First-principles data

| formula | symmetry | case | method | (PF/τ)_max (300 K) [×10¹⁰ W/(m K² s)] | (PF/τ)_max (600 K) [×10¹⁰ W/(m K² s)] | (PF/τ)_max (900 K) [×10¹⁰ W/(m K² s)] |
|---|---|---|---|---|---|---|
| AgZn$_{2}$GaSe$_{4}$ | Pm | holes | HSE06 + SOC | 4.7 | 14 | 23 |